Calculated properties

α-cristobalite SiO2(101) with 4.9 single silanols per nm², after adding 2.5 HF per nm², one impact of a neutral 25 eV Ar atom, normal incidence, impact line 1.30 Å from an O atom 1.1 Å below the top and 0.26 Å from a Si atom 2.1 Å below the top, slab at 0 K by r2SCAN molecular dynamics (remark: one trajectory, not a mean) => kinetic energy of all atoms neither sputtered nor reflected at the end of the run (244 fs) 6.26 eV, net potential energy gained by the end of the 244 fs simulation 5.59 eV, time-integrated power lost through damping to the surrounding solid at the end of the 244 fs trajectory 11.33 eV
reconstructed bare β-Si3N4(0001), one impact of a neutral 25 eV Ar atom, at normal incidence, aim 0.1 Å from the highest Si, passing 0.10 Å from Si 0.6 Å beneath the top and 1.66 Å from N at the top, slab at T = 0 K by r2SCAN molecular dynamics (remark: one trajectory, not a mean) => kinetic energy of all atoms neither sputtered nor reflected at the end of the run (208 fs) 4.99 eV, net potential energy gained by the end of the 208 fs simulation 6.85 eV, time-integrated power lost through damping to the surrounding solid at the end of the 208 fs trajectory 11.19 eV